Relaxed structures from a DFT study of the etch step (*C)3Si• + CH3F(g) → (*C)3SiF + CH3(g) (the dangling bond taking F from CH3F) on 4H-SiC(0001), with one H on each top Si atom

They can include metastable forms, forms that only their symmetry keeps from distorting, and reference structures, such as a clean host or a free molecule. Many lattices were held, and may come from another functional. Learned potentials proposed many of the starting structures, and made any amorphous part.

A slab (49 C, 1 F, 26 H and 48 Si atoms, net moment 1 μB), relaxed in r2SCAN+rVV10 with the first 36 atoms held:
124
Lattice="10.6518 0 0 -5.3259 9.2248 0 0 0 27.5" pbc="T T F"
H 0 0 6
H 5.326 0 6
H 2.663 1.537 6
H 7.989 1.537 6
H 0 3.075 6
H 5.326 3.075 6
H -2.663 4.612 6
H 2.663 4.612 6
H 0 6.15 6
H 5.326 6.15 6
H -2.663 7.687 6
H 2.663 7.687 6
C 0 0 7.098
C 5.326 0 7.098
C 2.663 1.537 7.098
C 7.989 1.537 7.098
C 0 3.075 7.098
C 5.326 3.075 7.098
C -2.663 4.612 7.098
C 2.663 4.612 7.098
C 0 6.15 7.098
C 5.326 6.15 7.098
C -2.663 7.687 7.098
C 2.663 7.687 7.098
Si 3.551 0 7.729
Si 8.877 0 7.729
Si 0.888 1.537 7.729
Si 6.214 1.537 7.729
Si -1.775 3.075 7.729
Si 3.551 3.075 7.729
Si 0.888 4.612 7.729
Si 6.213 4.612 7.729
Si -1.775 6.15 7.729
Si 3.551 6.15 7.729
Si -4.438 7.687 7.729
Si 0.888 7.687 7.729
C 3.552 0 9.615
C 0.89 1.536 9.614
C 6.215 1.537 9.615
C -1.774 3.075 9.615
C 3.552 3.074 9.615
C 0.889 4.612 9.615
C 6.216 4.612 9.614
C -1.774 6.149 9.615
C 3.552 6.149 9.615
C -4.437 7.686 9.615
C 0.89 7.687 9.614
C 3.552 9.224 9.615
Si 0.002 0 10.244
Si 5.328 -0.001 10.245
Si 2.665 1.537 10.243
Si 7.992 1.537 10.244
Si 0.001 3.073 10.243
Si 5.328 3.075 10.244
Si -2.661 4.612 10.245
Si 2.665 4.612 10.245
Si 5.328 6.148 10.243
Si 0.001 6.15 10.243
Si -2.66 7.686 10.244
Si 2.665 7.687 10.242
C 5.33 0 12.127
C 2.666 1.536 12.125
C 7.994 1.537 12.126
C 0.002 3.072 12.125
C 5.329 3.075 12.126
C -2.66 4.611 12.129
C 2.665 4.611 12.127
C 5.329 6.147 12.125
C 0.002 6.15 12.125
C -2.658 7.686 12.126
C 2.666 7.686 12.124
C -5.322 9.223 12.126
Si 7.105 0 12.761
Si -0.884 1.536 12.762
Si 4.442 1.537 12.761
Si 1.777 3.073 12.761
Si 7.104 3.073 12.762
Si -0.883 4.611 12.759
Si 4.442 4.611 12.761
Si -3.548 6.149 12.761
Si 1.778 6.149 12.761
Si -0.884 7.686 12.762
Si 4.442 7.685 12.759
Si -3.547 9.223 12.761
C 4.441 7.686 14.648
C -0.884 1.537 14.654
C 4.441 1.536 14.652
C 1.78 3.073 14.653
C 7.101 3.066 14.658
C -0.875 4.611 14.653
C 4.443 4.611 14.653
C 1.781 6.149 14.652
C -3.551 6.154 14.659
C -0.884 7.685 14.654
C -3.546 9.223 14.653
C 1.779 9.222 14.652
Si 2.668 1.535 15.269
Si 7.993 1.533 15.277
Si 0.006 3.073 15.274
Si 5.327 3.073 15.277
Si -2.657 4.61 15.263
Si 2.668 4.611 15.268
Si 0.007 6.149 15.274
Si 5.326 6.15 15.273
Si -2.658 7.687 15.276
Si 2.668 7.686 15.267
Si -5.322 9.222 15.267
Si 0.004 9.224 15.269
H 5.33 0.001 16.759
H 2.669 1.537 16.76
H 7.994 1.524 16.767
H 0.006 3.074 16.765
H 5.318 3.069 16.766
H 2.668 4.613 16.76
H 0.011 6.149 16.765
H 5.307 6.163 16.76
H -2.657 7.694 16.766
H 2.673 7.684 16.759
H 5.328 9.216 16.758
F 6.679 4.824 18.7
H 4.744 4.858 19.302
H 5.663 6.384 19.498
C 5.707 5.295 19.576
H 5.982 5 20.591

A slab (49 C, 1 F, 26 H and 48 Si atoms, net moment 1 μB), relaxed in r2SCAN+rVV10 with the first 36 atoms held:
124
Lattice="10.6518 0 0 -5.3259 9.2248 0 0 0 27.5" pbc="T T F"
H 0 0 6
H 5.326 0 6
H 2.663 1.537 6
H 7.989 1.537 6
H 0 3.075 6
H 5.326 3.075 6
H -2.663 4.612 6
H 2.663 4.612 6
H 0 6.15 6
H 5.326 6.15 6
H -2.663 7.687 6
H 2.663 7.687 6
C 0 0 7.098
C 5.326 0 7.098
C 2.663 1.537 7.098
C 7.989 1.537 7.098
C 0 3.075 7.098
C 5.326 3.075 7.098
C -2.663 4.612 7.098
C 2.663 4.612 7.098
C 0 6.15 7.098
C 5.326 6.15 7.098
C -2.663 7.687 7.098
C 2.663 7.687 7.098
Si 3.551 0 7.729
Si 8.877 0 7.729
Si 0.888 1.537 7.729
Si 6.214 1.537 7.729
Si -1.775 3.075 7.729
Si 3.551 3.075 7.729
Si 0.888 4.612 7.729
Si 6.213 4.612 7.729
Si -1.775 6.15 7.729
Si 3.551 6.15 7.729
Si -4.438 7.687 7.729
Si 0.888 7.687 7.729
C 3.551 0 9.615
C 8.877 0 9.615
C 0.888 1.537 9.615
C 6.214 1.537 9.615
C -1.775 3.074 9.615
C 3.551 3.075 9.615
C 0.888 4.612 9.615
C 6.214 4.612 9.615
C -1.775 6.15 9.615
C 3.551 6.15 9.615
C -4.438 7.687 9.615
C 0.888 7.687 9.615
Si 0.001 0 10.243
Si 5.326 0 10.244
Si 2.664 1.537 10.243
Si 7.989 1.537 10.244
Si 0.001 3.074 10.244
Si 5.326 3.074 10.244
Si -2.662 4.612 10.243
Si 2.664 4.612 10.244
Si 0.001 6.15 10.244
Si 5.326 6.15 10.243
Si -2.662 7.687 10.243
Si 2.663 7.687 10.243
C 0.001 0 12.124
C 5.327 -0.001 12.125
C 2.664 1.537 12.125
C 7.99 1.537 12.126
C 0.001 3.074 12.126
C 5.327 3.074 12.125
C -2.662 4.612 12.127
C 2.664 4.612 12.125
C 0.001 6.149 12.126
C 5.327 6.149 12.124
C -2.662 7.687 12.125
C 2.664 7.687 12.124
Si 1.776 0 12.76
Si -0.886 1.537 12.761
Si 4.439 1.537 12.761
Si 1.777 3.074 12.76
Si 7.101 3.072 12.759
Si -0.885 4.612 12.759
Si 4.439 4.612 12.76
Si 1.777 6.149 12.76
Si -3.551 6.151 12.758
Si -0.887 7.687 12.761
Si 4.439 7.687 12.758
Si 1.776 9.224 12.761
C 4.439 4.612 14.65
C 1.776 6.149 14.65
C 4.44 7.687 14.647
C 7.103 -0.001 14.651
C -0.886 1.536 14.652
C 4.44 1.537 14.651
C 1.776 3.074 14.651
C 7.104 3.077 14.655
C -0.89 4.612 14.655
C -3.548 6.146 14.653
C -0.886 7.687 14.652
C -3.549 9.223 14.65
Si -2.662 4.612 15.229
Si 5.328 0 15.271
Si 2.664 1.536 15.269
Si 7.992 1.534 15.274
Si 0.002 3.072 15.273
Si 5.324 3.076 15.273
Si 2.664 4.612 15.268
Si 5.323 6.15 15.273
Si 0.003 6.152 15.273
Si -2.66 7.688 15.273
Si 2.666 7.686 15.268
Si -5.324 9.222 15.268
H 5.327 0 16.76
H 2.663 1.535 16.758
H 7.991 1.524 16.762
H 0.01 3.069 16.761
H 5.317 3.074 16.761
F -2.659 4.612 16.837
H 2.664 4.614 16.758
H 0.011 6.155 16.761
H 5.314 6.158 16.761
H -2.663 7.697 16.761
H 2.672 7.682 16.758
H 5.328 9.216 16.758
H 6.658 5.133 19.041
C 5.836 5.675 19.485
H 4.899 5.173 19.682
H 5.953 6.718 19.744

A slab (49 C, 1 F, 26 H and 48 Si atoms, net moment 1 μB), relaxed in r2SCAN+rVV10 with the first 36 atoms held:
124
Lattice="10.6518 0 0 -5.3259 9.2248 0 0 0 27.5" pbc="T T F"
H 0 0 6
H 5.326 0 6
H 2.663 1.537 6
H 7.989 1.537 6
H 0 3.075 6
H 5.326 3.075 6
H -2.663 4.612 6
H 2.663 4.612 6
H 0 6.15 6
H 5.326 6.15 6
H -2.663 7.687 6
H 2.663 7.687 6
C 0 0 7.098
C 5.326 0 7.098
C 2.663 1.537 7.098
C 7.989 1.537 7.098
C 0 3.075 7.098
C 5.326 3.075 7.098
C -2.663 4.612 7.098
C 2.663 4.612 7.098
C 0 6.15 7.098
C 5.326 6.15 7.098
C -2.663 7.687 7.098
C 2.663 7.687 7.098
Si 3.551 0 7.729
Si 8.877 0 7.729
Si 0.888 1.537 7.729
Si 6.214 1.537 7.729
Si -1.775 3.075 7.729
Si 3.551 3.075 7.729
Si 0.888 4.612 7.729
Si 6.213 4.612 7.729
Si -1.775 6.15 7.729
Si 3.551 6.15 7.729
Si -4.438 7.687 7.729
Si 0.888 7.687 7.729
C 3.551 0 9.615
C 0.888 1.537 9.615
C 6.214 1.537 9.616
C -1.776 3.075 9.615
C 3.55 3.074 9.615
C 0.887 4.612 9.616
C 6.214 4.612 9.615
C -1.776 6.149 9.614
C 3.55 6.15 9.615
C -4.438 7.687 9.616
C 0.888 7.687 9.615
C 3.551 9.224 9.615
Si 0 0 10.245
Si 5.326 0 10.245
Si 2.663 1.537 10.244
Si 7.99 1.537 10.244
Si -0.001 3.074 10.244
Si 5.325 3.075 10.243
Si -2.663 4.612 10.245
Si 2.663 4.612 10.245
Si -0.001 6.15 10.244
Si 5.325 6.148 10.243
Si -2.662 7.687 10.243
Si 2.663 7.687 10.244
C 5.326 0 12.128
C 2.663 1.537 12.126
C 7.991 1.536 12.125
C -0.001 3.073 12.126
C 5.324 3.076 12.125
C -2.663 4.611 12.128
C 2.662 4.612 12.127
C 5.324 6.148 12.125
C -0.001 6.151 12.126
C -2.661 7.687 12.125
C 2.663 7.687 12.126
C -5.325 9.223 12.128
Si 7.102 0 12.762
Si -0.887 1.537 12.763
Si 4.438 1.538 12.762
Si 1.774 3.074 12.762
Si 7.1 3.073 12.758
Si -0.887 4.612 12.761
Si 4.437 4.612 12.762
Si -3.551 6.15 12.758
Si 1.774 6.149 12.761
Si -0.888 7.687 12.763
Si 4.438 7.685 12.761
Si -3.55 9.223 12.762
C 1.776 -0.001 14.654
C -0.888 1.537 14.655
C 4.436 1.536 14.654
C 1.775 3.073 14.653
C 7.096 3.066 14.652
C -0.881 4.612 14.657
C 4.438 4.611 14.654
C 1.776 6.149 14.651
C 7.096 6.156 14.652
C -0.888 7.686 14.654
C 4.437 7.686 14.653
C 1.775 9.222 14.654
Si 2.662 1.537 15.271
Si 7.988 1.534 15.274
Si 0.001 3.073 15.279
Si 5.324 3.073 15.272
Si 2.661 4.611 15.269
Si 7.987 4.611 15.257
Si 5.324 6.15 15.271
Si 0.003 6.151 15.279
Si -2.662 7.688 15.272
Si 2.662 7.685 15.27
Si -0.001 9.223 15.269
Si 5.325 9.224 15.269
H 2.662 1.536 16.762
H 7.987 1.535 16.764
H 0.007 3.07 16.767
H 5.326 3.073 16.763
H 2.66 4.612 16.76
H 0.013 6.159 16.766
H 5.325 6.15 16.762
H -2.663 7.688 16.763
H 2.664 7.684 16.761
H -0.003 9.223 16.76
H 5.326 9.221 16.76
F -1.453 4.939 18.714
H 7.305 4.828 19.421
H -2.562 6.438 19.508
C -2.416 5.362 19.625
H -2.063 5.136 20.634

A slab (49 C, 1 F, 26 H and 48 Si atoms, net moment 1 μB), relaxed in r2SCAN+rVV10 with the first 36 atoms held:
124
Lattice="10.6518 0 0 -5.3259 9.2248 0 0 0 27.5" pbc="T T F"
H 0 0 6
H 5.326 0 6
H 2.663 1.537 6
H 7.989 1.537 6
H 0 3.075 6
H 5.326 3.075 6
H -2.663 4.612 6
H 2.663 4.612 6
H 0 6.15 6
H 5.326 6.15 6
H -2.663 7.687 6
H 2.663 7.687 6
C 0 0 7.098
C 5.326 0 7.098
C 2.663 1.537 7.098
C 7.989 1.537 7.098
C 0 3.075 7.098
C 5.326 3.075 7.098
C -2.663 4.612 7.098
C 2.663 4.612 7.098
C 0 6.15 7.098
C 5.326 6.15 7.098
C -2.663 7.687 7.098
C 2.663 7.687 7.098
Si 3.551 0 7.729
Si 8.877 0 7.729
Si 0.888 1.537 7.729
Si 6.214 1.537 7.729
Si -1.775 3.075 7.729
Si 3.551 3.075 7.729
Si 0.888 4.612 7.729
Si 6.213 4.612 7.729
Si -1.775 6.15 7.729
Si 3.551 6.15 7.729
Si -4.438 7.687 7.729
Si 0.888 7.687 7.729
C 3.55 0 9.615
C 8.876 0.001 9.615
C 0.887 1.538 9.615
C 6.213 1.538 9.615
C -1.776 3.075 9.615
C 3.55 3.075 9.615
C 0.888 4.613 9.615
C 6.213 4.613 9.616
C -1.776 6.15 9.616
C 3.55 6.15 9.615
C -4.439 7.688 9.615
C 0.887 7.688 9.615
Si 0 0.001 10.243
Si 5.325 0 10.244
Si 2.663 1.538 10.243
Si 7.988 1.538 10.243
Si 0 3.076 10.243
Si 5.326 3.075 10.244
Si -2.663 4.613 10.244
Si 2.663 4.613 10.244
Si 0 6.15 10.244
Si 5.326 6.151 10.244
Si -2.663 7.688 10.243
Si 2.663 7.688 10.244
C -0.001 0.001 12.124
C 5.325 0 12.125
C 2.662 1.538 12.125
C 7.987 1.538 12.125
C 0 3.076 12.125
C 5.325 3.075 12.126
C -2.664 4.613 12.127
C 2.663 4.614 12.124
C 0 6.15 12.126
C 5.325 6.151 12.126
C -2.664 7.688 12.126
C 2.662 7.688 12.125
Si 1.774 0.002 12.76
Si 7.1 0.001 12.76
Si -0.888 1.538 12.76
Si 4.437 1.538 12.76
Si 1.775 3.076 12.759
Si 7.099 3.074 12.76
Si -0.886 4.613 12.759
Si 4.437 4.613 12.761
Si -3.553 6.153 12.759
Si 1.775 6.151 12.761
Si -0.888 7.688 12.762
Si 4.437 7.689 12.76
C 7.1 0.002 14.65
C -0.889 1.538 14.65
C 1.774 3.077 14.648
C 1.774 0.001 14.65
C 4.437 1.539 14.65
C 7.102 3.079 14.655
C -0.892 4.613 14.654
C 4.437 4.614 14.651
C -3.55 6.148 14.654
C 1.774 6.151 14.651
C -0.888 7.688 14.652
C 4.438 7.689 14.65
Si -2.663 4.613 15.23
Si -0.001 0.002 15.27
Si 5.325 0.002 15.27
Si 2.661 1.54 15.269
Si 7.99 1.536 15.272
Si 0.001 3.073 15.274
Si 5.321 3.076 15.273
Si 2.661 4.613 15.27
Si 0 6.152 15.273
Si 5.322 6.151 15.273
Si -2.663 7.691 15.273
Si 2.662 7.689 15.268
H -0.002 0.006 16.759
H 5.326 0.003 16.76
H 2.657 1.544 16.758
H 7.989 1.526 16.76
H 0.013 3.071 16.762
H 5.311 3.069 16.76
H 2.659 4.613 16.759
F 7.986 4.615 16.837
H 0.009 6.153 16.762
H 5.315 6.157 16.76
H -2.665 7.699 16.76
H 2.664 7.693 16.757
H -1.184 4.363 19.107
C -0.432 3.682 19.48
H -0.676 2.639 19.627
H 0.56 4.041 19.715

A slab (49 C, 1 F, 26 H and 48 Si atoms, net moment 1 μB), relaxed in r2SCAN+rVV10 with the first 36 atoms held:
124
Lattice="10.6518 0 0 -5.3259 9.2248 0 0 0 27.5" pbc="T T F"
H 0 0 6
H 5.326 0 6
H 2.663 1.537 6
H 7.989 1.537 6
H 0 3.075 6
H 5.326 3.075 6
H -2.663 4.612 6
H 2.663 4.612 6
H 0 6.15 6
H 5.326 6.15 6
H -2.663 7.687 6
H 2.663 7.687 6
C 0 0 7.098
C 5.326 0 7.098
C 2.663 1.537 7.098
C 7.989 1.537 7.098
C 0 3.075 7.098
C 5.326 3.075 7.098
C -2.663 4.612 7.098
C 2.663 4.612 7.098
C 0 6.15 7.098
C 5.326 6.15 7.098
C -2.663 7.687 7.098
C 2.663 7.687 7.098
Si 3.551 0 7.729
Si 8.877 0 7.729
Si 0.888 1.537 7.729
Si 6.214 1.537 7.729
Si -1.775 3.075 7.729
Si 3.551 3.075 7.729
Si 0.888 4.612 7.729
Si 6.213 4.612 7.729
Si -1.775 6.15 7.729
Si 3.551 6.15 7.729
Si -4.438 7.687 7.729
Si 0.888 7.687 7.729
C 3.551 0.001 9.615
C 8.877 0 9.615
C 0.888 1.537 9.615
C 6.214 1.538 9.616
C -1.775 3.075 9.615
C 3.55 3.075 9.615
C 0.887 4.613 9.616
C 6.214 4.612 9.614
C -1.776 6.15 9.615
C 3.55 6.15 9.615
C -4.438 7.687 9.615
C 0.888 7.688 9.615
Si 0 0 10.244
Si 5.326 0 10.245
Si 2.663 1.538 10.244
Si 7.99 1.538 10.243
Si -0.001 3.074 10.243
Si 5.326 3.076 10.243
Si -2.663 4.612 10.243
Si 2.663 4.613 10.245
Si 5.326 6.149 10.243
Si -0.001 6.151 10.243
Si -2.662 7.687 10.243
Si 2.663 7.687 10.243
C 0.001 0 12.127
C 5.326 0.001 12.128
C 2.663 1.538 12.127
C 7.99 1.538 12.125
C -0.001 3.074 12.126
C 5.325 3.077 12.125
C -2.663 4.613 12.127
C 2.661 4.613 12.127
C 5.325 6.149 12.125
C -0.001 6.152 12.126
C -2.661 7.688 12.125
C 2.662 7.688 12.126
Si 1.776 0 12.761
Si 7.102 0.001 12.762
Si -0.888 1.537 12.761
Si 4.438 1.539 12.761
Si 1.774 3.075 12.762
Si 7.1 3.074 12.758
Si -0.887 4.613 12.758
Si 4.438 4.613 12.76
Si -3.551 6.151 12.758
Si 1.774 6.15 12.762
Si -0.888 7.688 12.762
Si 4.438 7.687 12.759
C 1.775 0.001 14.653
C 7.102 0 14.654
C -0.888 1.538 14.654
C 4.438 1.538 14.653
C 1.776 3.075 14.654
C 7.097 3.068 14.653
C -0.88 4.613 14.654
C 4.438 4.613 14.652
C -3.555 6.157 14.653
C 1.776 6.151 14.654
C -0.888 7.687 14.655
C 4.437 7.688 14.65
Si 0 -0.001 15.268
Si 5.326 0.001 15.27
Si 2.663 1.538 15.27
Si 7.989 1.536 15.275
Si 0.001 3.074 15.274
Si 5.324 3.075 15.273
Si -2.663 4.612 15.259
Si 2.663 4.613 15.268
Si 0.001 6.151 15.275
Si 5.323 6.151 15.268
Si -2.664 7.689 15.275
Si 2.663 7.688 15.269
H 5.327 0.002 16.76
H 2.663 1.539 16.76
H 7.989 1.533 16.765
H 0.006 3.071 16.764
H 5.32 3.076 16.763
H 2.666 4.614 16.759
H 0.005 6.153 16.765
H 5.314 6.156 16.756
H -2.666 7.692 16.765
H 2.668 7.687 16.76
H 5.326 9.219 16.759
F 7.307 5.142 18.632
H 5.355 5.136 19.17
H 6.185 6.723 19.218
C 6.283 5.655 19.423
H 6.538 5.489 20.472
